DFT results

[transition-state theory on r²SCAN+rVV10] Co_1 on Ag(100) (remark: this method missed its lab check on barriers; the prefactor is assumed, and may be tenfold off): atomic exchange rate per path, adatom with surface atom, at 25 °C = 19000 s⁻¹, atomic exchange rate per path, adatom with surface atom, at 100 °C = 870000 s⁻¹, atomic exchange rate per path, adatom with surface atom, at 250 °C = 6.9e+07 s⁻¹, atomic exchange rate per path, adatom with surface atom, at 400 °C = 7.7e+08 s⁻¹
[transition-state theory on PBEsol with r²SCAN+rVV10's prefactor] single Co adatom on Ga-substituted Mo(110) (Ga in 1/4 of the top layer) (remark: not checked against measurements; the added element's arrangement is assumed; the prefactor is assumed, and may be tenfold off): atomic exchange rate per path, adatom with surface atom, at 25 °C = 18 s⁻¹, atomic exchange rate per path, adatom with surface atom, at 100 °C = 2900 s⁻¹, atomic exchange rate per path, adatom with surface atom, at 250 °C = 960000 s⁻¹, atomic exchange rate per path, adatom with surface atom, at 400 °C = 2.4e+07 s⁻¹